Simulation summary

| crystal | symmetry | case | functional | remark | result | measured |
|---|---|---|---|---|---|---|
| HgZn2S3 | Fdd2 | (010) surface, 17.6 Å film | BEEF-vdW | doubtful: it includes the strain energy of another functional's geometry | surface energy σ 0.36 J m⁻² | - |
| La6Te3SeS2 | C2/m | (010) surface, 12.9 Å film | EV93 | - | DOS within ~0.2 eV of E_F 0.692 states/eV per atom | - |
| Ti4Co3Pd | R-3m | neutral Co-on-Pd antisite, 32-atom cell, from the pure elements | r2SCAN+rVV10 | - | formation energy E_f -0.16 eV | - |
| orthorhombic SrLaTi₂O₆ | Pmn2₁, orthorhombic | neutral La-on-Sr antisite defect (LaSr), 40-site supercell | r²SCAN | - | DOS within ~0.4 eV of E_F 0.334 states/eV per atom | - |
| hexagonal Y₂AsSb | P6₃/mmc, hexagonal | (112̄0)-oriented surface, film 10.4 angstroms in thickness | r²SCAN | - | average nearest-neighbour interatomic distance 2.885 Å; distance between the top and bottom atomic planes of the slab 8.773 Å; shortest interatomic distance 2.800 Å | - |
| rhombohedral GaS | R3̄m, rhombohedral | Fe-for-S substitution (FeS), substitution level 1/26 | r2SCAN+rVV10 | - | total spin moment m_s of the cell 2 μ_B; largest single-site spin moment (m_max) 2.603 μ_B | - |
| rhombohedral Sr₄IrO₆ | R3̄c, rhombohedral | Ni-for-Ir substitution (NiIr), substitution level 1/4 | r²SCAN | - | total spin moment m_s of the cell 3 μ_B; largest single-site spin moment (m_max) 0.550 μ_B | - |
| monoclinic Nb₅Bi | C2/m, monoclinic | Sn-for-Bi substitution (SnBi), substitution level 1/4 | r²SCAN | - | substitutional energy -0.89 eV | - |
| HfSeH2 | R-3m | sheet, 1 layer | rev-vdW-DF2 | - | electron affinity 4.70 eV | - |
| NaBa3Ru2O9 | P-3m1 | Ca substituting for Ba (site 1 of 2), 1 in 6 | HSE | - | DOS within ~0.4 eV of E_F 0.179 states/eV per atom | - |
| cotunnite PbCl2 | Pnma | - | HSE | - | calculated min. direct gap 4.259 eV | band gap = 4.86 eV (orthorhombic, 5 K, from n=1 and n=2 excitons, assumed hydrogenic, exciton series) |
| Ca2Zn3 | Immm | (100) surface, 4.4 Å film | HSEsol | - | work function 2.83 eV | - |
| tetragonal Y₂Cu₃Zn₄Al | P4̄m2, tetragonal | neutral Cu-on-Zn antisite defect (CuZn) (site 1 of 3), 40 atoms per supercell, pure elements as reference | GGA-PBEsol | doubtful: it relaxed to a cell whose proportions differ from the given one's by over 8% | formation energy E_f 0.34 eV | - |
| monoclinic PtNi₂ | C2/m, monoclinic | (1 0 0)-oriented surface, film 11.6 angstroms in thickness | GGA-PBEsol | - | calculated E_gap 0.00 eV | - |
| orthorhombic AgAl₃ | Pmmn, orthorhombic | (1 0 0)-oriented surface, film 8.7 angstroms in thickness | GGA-PBEsol | - | work function 4.05 eV | - |
| orthorhombic Hf₂SSe₃ | Pmn2₁, orthorhombic | freestanding sheet, layer count 1 | PET-OMAD-S+D3(BJ) (machine-learned potential) | - | formation energy -1.24 eV per atom | - |
| Zr3SnTe8 | P63mc | neutral Sn interstitial, 24-atom cell | r2SCAN+D3(BJ) | - | DOS within ~0.4 eV of E_F 0.293 states/eV per atom | - |
| cubic MnAl | Pm3̄m, cubic | Co-for-Al substitution (CoAl), substitution level 1/16 | GGA-PBEsol | - | substitutional energy 0.63 eV | - |
| SrIr₂Si₂ | - | (100) thin film, approximately 8 Å thick, indexed in the ordered unit cell, with Ni on the outermost Ir sites | GGA-PBEsol | - | DOS within ~0.2 eV of E_F 0.661 states/eV per atom | - |
| cubic SnSSe | F4̄3m, cubic | (1 1 0)-oriented surface, film 9.4 angstroms in thickness | LDA | - | ionisation energy 5.67 eV | - |
| orthorhombic RuCo₂Ni₂Al₅ | Amm2, orthorhombic | - | HSE | doubtful: it includes the strain energy of another functional's geometry | formation energy -0.70 eV per atom | - |
| Cd3ZnSe3Te | Cm | (010) surface, 4.3 Å film | HSE | - | ionisation energy 6.38 eV | - |
| Cd3Hg2ZnSe6 | Pm | - | SOGGA | - | calculated HOMO-LUMO gap 0.000 eV | - |
| hexagonal Ca₆PdBi₂ | P6̄2m, hexagonal | (101̄0)-oriented surface, film 7.2 angstroms in thickness | optB88-vdW | doubtful: it includes the strain energy of another functional's geometry | surface energy σ 0.66 J m⁻² | - |
| LiZnCdGaSe4 | I-4 | - | HSE | - | average volume per atom 24.7 Å³/atom | - |
| IrNi | I41/amd | (001) surface, 9.3 Å film | r²SCAN | - | work function 5.34 eV | - |
| trigonal HfNb₂VN₄ | P3m1, trigonal | neutral vacancy on the N sublattice (v_N) (next to 3 Hf and 3 Nb), 32 atoms per supercell, pure elements as reference | MS-PBEl | doubtful: it includes the strain energy of another functional's geometry | formation energy E_f 3.07 eV | - |
| SrCa2Ir | Cmcm | - | mBEEF | doubtful: it includes the strain energy of another functional's geometry | formation energy -0.15 eV per atom | - |
| cubic CsVN₂ | Fd3̄m, cubic | neutral Cs interstitial (Csᵢ), 32-site supercell | GGA-PBEsol | - | calculated largest spacing between adjacent energy levels near the Fermi level 0.560 eV; calculated HOMO-LUMO gap 0.000 eV | - |
| monoclinic CdSbO₂F | P2₁/m, monoclinic | - | r2SCAN+D4 | - | hole conductivity effective mass (directional harmonic mean) 0.877 m_e | - |
| rhombohedral Rh₃Sn₄ | R3̄m, rhombohedral | (101̄1)-oriented surface, film 7.0 angstroms in thickness | GGA-PBEsol | - | DOS within ~0.2 eV of E_F 0.586 states/eV per atom | - |
| tetragonal K₅HBr₄ | I4/mmm, tetragonal | (0 0 1)-oriented surface, film 16.0 angstroms in thickness | r²SCAN | - | distance between the top and bottom atomic planes of the slab 12.83 Å; shortest interatomic distance 3.008 Å | - |